Simulation summary

[r²SCAN] RuSiTa (space group Ima2): mass per unit volume = 11.82 g/cm3, E_hull (compound itself excluded from the hull) = 28 meV atom⁻¹, atomization energy per atom = 6.99 eV/atom, D(EF) = 0.58 per eV per atom
[r²SCAN+rVV10] (100)-oriented CdMgTe2 surface (space group P-4m2), against: CdTe: semilocal ionization energy = 5.85 eV, electron affinity (semilocal DFT) = 3.88 eV
[PBEsol] (110)-oriented IrNTi3 surface (space group Cmcm): E_surf = 2.6 J m-2
[r²SCAN+rVV10] (010)-oriented AsGa4P3 surface (space group Amm2): E_surf = 1.0 J m-2
[r²SCAN+rVV10] (331)-oriented half-Heusler CuMgSb surface: E_surf = 1.1 J m-2
[r²SCAN] ScIn3S6 (space group R3): calculated bandgap energy = 1.9 eV
[DD-RSH-CAM with spin-orbit coupling] O4SnTi (space group P-421m): calculated lowest direct band-to-band transition energy minus band gap in DD-RSH-CAM = 0.00 eV
[r²SCAN+rVV10] AgSr2Zn7 (space group Amm2): calculated bandgap energy = 0.0 eV